gaseous c-C5F10, name: decafluorocyclopentane | G0W0@ωB97X-D3(BJ)//ωB97X-D3(BJ) (remark: not checked against measurements) | EB of occupied level 9 (numbered from the HOMO, degenerate levels grouped): 20.5 eV | EB of occupied level 10 (numbered from the HOMO, degenerate levels grouped): 21.3 eV | EB of occupied level 11 (numbered from the HOMO, degenerate levels grouped): 21.9 eV | EB of occupied level 12 (numbered from the HOMO, degenerate levels grouped): 23.1 eV | EB of occupied level 13 (numbered from the HOMO, degenerate levels grouped): 25.5 eV | EB of occupied level 14 (numbered from the HOMO, degenerate levels grouped): 28.7 eV
gaseous BF2(NH2), name: aminodifluoroborane | G0W0@ωB97X-D3(BJ)//ωB97X-D3(BJ) (remark: not checked against measurements) | EB of occupied level 9 (numbered from the HOMO, degenerate levels grouped): 28.4 eV | EB of occupied level 10 (numbered from the HOMO, degenerate levels grouped): 37.5 eV | EB of occupied level 11 (numbered from the HOMO, degenerate levels grouped): 38.3 eV
gaseous Si(O)MeF, name: fluoro(methyl)oxosilicon | G0W0@ωB97X-D3(BJ)//ωB97X-D3(BJ) (remark: not checked against measurements) | EB of occupied level 9 (numbered from the HOMO, degenerate levels grouped): 24.2 eV | EB of occupied level 10 (numbered from the HOMO, degenerate levels grouped): 28.8 eV | EB of occupied level 11 (numbered from the HOMO, degenerate levels grouped): 38.2 eV